With r2SCAN+U+rVV10, we obtain for C4H20MnN2O10S2 (P-1) an elastic stiffness C11 of 73.9 GPa, an elastic stiffness C12 of 26.0 GPa, an elastic stiffness C13 of 28.2 GPa, an elastic stiffness C22 of 47.9 GPa, an elastic stiffness C23 of 21.3 GPa and an elastic stiffness C33 of 48.9 GPa. Calculations on Ba2UO2(PO4)2 (P-1) with DFT-r2SCAN yield an elastic stiffness C45 of -6.9 GPa, an elastic stiffness C46 of 0.7 GPa and an elastic stiffness C56 of 7.5 GPa. With DFT-r2SCAN, we obtain for CrTaSi<sub>4</sub> (C2/m, No. 12) an elastic stiffness C44 of 200 GPa, an elastic stiffness C55 of 183 GPa, an elastic stiffness C66 of 205 GPa, an elastic stiffness C15 of -7.7 GPa, an elastic stiffness C25 of -19.8 GPa and an elastic stiffness C35 of 57.8 GPa. Calculations on Cs3NiCl7 (P4/mbm) with r2SCAN+U+rVV10 (remark: elastically unstable) yield an elastic stiffness C11 of 21.1 GPa, an elastic stiffness C12 of 25.0 GPa, an elastic stiffness C13 of 11.8 GPa, an elastic stiffness C33 of 37.8 GPa, an elastic stiffness C44 of 9.0 GPa and an elastic stiffness C66 of 15.6 GPa.